First-principles data

trigonal Mo₃TiSe₂Te₆ [P3m1] / DFT-LDA (remark: doubtful: it includes the strain energy of another functional's geometry) / formation energy: -0.5 eV per atom
monoclinic ordered BaTe₀.₅Se₀.₅S [Pm] / optB88-vdW (remark: doubtful: it includes the strain energy of another functional's geometry) / formation energy: -1.6 eV per atom
monoclinic ScSbS₂ [C2/c] / r2SCAN meta-GGA / formation energy: -1.4 eV per atom
orthorhombic Sn₄SbAs₂ [Ama2] / r2SCAN meta-GGA (remark: doubtful: it includes the strain energy of another functional's geometry) / formation energy: 0.0 eV per atom
orthorhombic Ni₄Zr₂HfGe₄ [Immm] / HSE06 hybrid DFT / formation energy: -0.8 eV per atom
orthorhombic Co₂Rh₃ [Cmmm] / BEEF-vdW / formation energy: 0.1 eV per atom
orthorhombic Al₂NiMn₂B₂ [Cmmm] / GGA-PBEsol / formation energy: -0.6 eV per atom
cubic InV₃N [Pm3̄m] / DFT-LDA (remark: doubtful: it includes the strain energy of another functional's geometry) / formation energy: -0.6 eV per atom
monoclinic NiPt₄Co₂Ru [P2/m] / GGA-PBEsol / formation energy: 0.0 eV per atom
monoclinic AlGaBSb₃ [Cm] / GGA-PBEsol / formation energy: 0.1 eV per atom
monoclinic VTaS₄ [C2/m] / r2SCAN+D3(BJ) / formation energy: -1.2 eV per atom
orthorhombic Al₂STe₂ [Imm2] / RPA@r2SCAN / formation energy: -0.9 eV per atom
triclinic TiTeSe₄O₁₂ [P1̄] / GGA-PBEsol / formation energy: -1.2 eV per atom
monoclinic CuPtWTi [Pm] / GGA-PBEsol / formation energy: -0.2 eV per atom
trigonal Co₂MoTi₃ [P3̄m1] / MS-PBEl (remark: doubtful: it includes the strain energy of another functional's geometry) / formation energy: -0.3 eV per atom
orthorhombic Ga₂SSe₂ [Immm] / PET-OMat-S (machine-learned potential) / formation energy: -0.4 eV per atom